Computed values

At the r2SCAN + SOC level, pyrite-type OsO$_{2}$ (r2SCAN lattice parameters and atomic positions) shows a mean Fermi velocity of 2.01 ×10⁵ m/s.
At the r2SCAN+rVV10 level, the reaction MeSO3H → O3SMe* + H* (by O-H scission, opening one of the surface's Si-O bonds; MeSO3H = methanesulfonic acid) on model SiOCH: methylated a-SiO$_{2}$, 2.8 Si-CH$_{3}$ nm⁻², 1.4 OH nm⁻² (1.45 nm² surface unit cell) (remark: not checked against measurements; one patch of a glass that a learned potential made; the slab may have a lower form) shows a reaction energy (from the separated reactants to the adsorbed products) of 0.35 eV.
At the DFT (r2SCAN) level, interstitial Ga in InGaZnO4 (P2/m) (with its cations ordered, net spin 0 μB at charge +3 and 1 μB at charge +2, in a metastable form at charge +3) (remark: the same atoms are lower as another defect; one charge is never the lowest (negative U); from an extrapolated curve; such values missed their lab check) shows a relaxation energy (charge +2, from the geometry of charge +3) of 0.71 eV and a Huang Rhys factor (charge +2, from the geometry of charge +3) of 21.
At the transition-state theory on optB88-vdW//r2SCAN+rVV10 level, the reaction N-H* + Hf(NEtMe)4 → N-Hf(NEtMe)3* + HNEtMe (Hf(NEtMe)4 = tetrakis(ethylmethylamido)hafnium) at a full inhibitor layer of butanal (bound by butanal → C4H8O*; 0.9 per nm²) on amorphous Si$_{3}$N$_{4}$ film surface with NH$_{2}$ and NH site densities of 4.3 and 4.3 nm⁻², respectively (1.16 nm² supercell, gas pressure 10 Pa) (remark: not checked against measurements; crowded by its periodic images; its edge-sharing tetrahedra may be unusually reactive; one patch of a glass that a learned potential made; the slab has a lower form; with estimated vibrations) shows a log10 of the net rate per site in s⁻¹, ignoring competing reactions (150 °C) of 3.7, a log10 of the net rate per site in s⁻¹, ignoring competing reactions (250 °C) of 3.7 and a log10 of the net rate per site in s⁻¹, ignoring competing reactions (350 °C) of 2.4.
At the transition-state theory on PBE0-D3(BJ) level, the gas-phase reaction MoBr4 + SiH4 → MoHBr3 + SiH3Br (remark: not checked against measurements; oxidative addition wasn't searched) shows a log10 of the rate per molecule in s⁻¹ under 100 Pa of the co-reactant (200 °C) of -6.0, a log10 of the rate per molecule in s⁻¹ under 100 Pa of the co-reactant (300 °C) of -4.3 and a log10 of the rate per molecule in s⁻¹ under 100 Pa of the co-reactant (400 °C) of -3.1.
At the ωB97M-V//ωB97X-D3(BJ) level, the gas-phase dissociative electron attachment e⁻ + Ga(allyl)Me → Ga(allyl) + CH3⁻ (remark: not checked against measurements) shows a thermochemical threshold energy at 0 K of 1.10 eV.
At the r2SCAN+rVV10 level, single Ru atom on freestanding pristine monolayer 1H-MoTe$_{2}$ (at the lowest-energy site) shows a distance from the sheet's mid-plane of 0.00 Å, a Bader charge of Ru of -0.19 e, a Hirshfeld moment of Ru of 0.69 μB, a net spin moment of 2 μB, a shortest Ru-Mo distance of 2.61 Å and a shortest Ru-Te distance of 2.62 Å.
According to r2SCAN+rVV10, the reaction [C6H5S]* + HfCp(NMe2)3 → NMe2* + [C6H5S]Hf(C5H5)(NMe2)2 (HfCp(NMe2)3 = (cyclopentadienyl)tris(dimethylamido)hafnium) at a full inhibitor layer of benzenethiol (bound by PhSH + OH* → C6H5S* + H2O; 4.2 per nm²), less one molecule per cell, on amorphous HfO$_{2}$ with 6.7 OH per 100 Å² of surface (1.19 nm² surface unit cell) (remark: not checked against measurements; from a constrained structure, not a true saddle; one patch of a glass that a learned potential made) has a transition-state energy (relative to the separated reactants) of 0.73 eV and an activation barrier (from the adsorbed state) of 1.63 eV.
According to RPBE//rev-vdW-DF2, AlHCl2 adsorbed on Al/Ni-terminated NiAl(110) (remark: the same calculation in rev-vdW-DF2 missed its lab check) has an adsorption energy (negative if bound) of -1.17 eV and a formation energy (against Al(s), HCl(g) and H2(g)) of -2.79 eV.
According to optB88-vdW//rev-vdW-DF2, the SiH$_{3}$SiH$_{2}$SiH$_{2}$* → SiH$_{3}$SiH$_{2}$* + SiH$_{2}$* step on ruthenium/silicon-terminated CsCl-type RuSi(110) (remark: not checked against measurements; an adsorbate has partly split; a bond is so stretched that an adsorbate may be little more than its pieces) has a reaction energy (each species adsorbed separately) of 0.10 eV.
At the r2SCAN+rVV10 level, the reaction MoO2(acac)2 → C10H13MoO6* + H* (by C-H scission; MoO2(acac)2 = bis(acetylacetonato)dioxomolybdenum) at a full inhibitor layer of aniline (bound by aniline → C6H6N* + ½ H2; 2.0 per nm²) on W(110) (clean surface) (1.48 nm² surface unit cell) shows a reacting C-H distance at the transition state of 1.73 Å, a reacting H-W distance at the transition state of 2.11 Å and a reacting C-W distance at the transition state of 3.58 Å.
At the DFT (r2SCAN) level, carbon trapped by the silicon vacancy in Ni$_{3}$Si (Pm$\bar{3}$m, #221) (C coordinated by 4 Ni, vacancy formation energy included, referenced to diamond and elemental Si) (remark: not checked against measurements) shows a solution energy (without zero-point energy) of 4.39 eV.
At the a collision-limit estimate on r2SCAN-D4//PBE0-D3(BJ) level, the gas-phase reaction TiCp(NEtMe)3 → TiCp(NEtMe)2 + NEtMe (remark: not checked against measurements) shows a log10 of an upper bound on the high-pressure rate constant in s⁻¹ (200 °C) of -8.8, a log10 of an upper bound on the high-pressure rate constant in s⁻¹ (300 °C) of -3.6 and a log10 of an upper bound on the high-pressure rate constant in s⁻¹ (400 °C) of 0.0.
At the r2SCAN+rVV10 level, polar orthorhombic (Pca2_1) HfO$_{2}$, La on 6.25% of cation sites, Si on 3.12% of cation sites, compensating O vacancies on 1.56% of O sites (zero external stress, random alloy modelled by one Hf$_{29}$La$_{2}$SiO$_{63}$ SQS) (remark: a more distorted form of the stress-free polar phase is lower) shows an effective coordination number of O of 3.2 and a mean bond length of O of 2.107 Å.
At the DFT (r2SCAN) level, an O atom (bonded to 2 In and 2 Zn; 3.39 Å from the defect) at interstitial H (charge -1; as H on metal; nearest metals Zn at 1.7 Å, Zn at 1.8 Å, In at 2.1 Å, Zn at 3.1 Å and Zn at 3.7 Å) in amorphous In-Zn oxide (In:Zn = 1:2) (remark: not checked against measurements; a learned potential made the glass; usually not the lowest form at this charge; without the cell's charged background, about 0.2 eV higher per unit of positive charge; with the core hole its sign may differ) shows an initial-state O 1s binding-energy shift (relative to its element's mean in the defect-free film) of -0.20 eV and an initial-state O 1s binding-energy shift (relative to the same atom without the defect) of -0.05 eV.
At the HSE06-D3(BJ)//r2SCAN+rVV10 level, the reaction SiH4(g) → SiH3* + H* (dissociative adsorption) at the two atoms of one dimer (bare Si and bare Si) on clean Si(001)-(2×1) (surface cell area 2.36 nm²) (remark: not checked against measurements) shows an adsorption energy before reaction (negative if bound) of -0.50 eV and a reaction energy (from the separated reactants to the product) of -2.27 eV.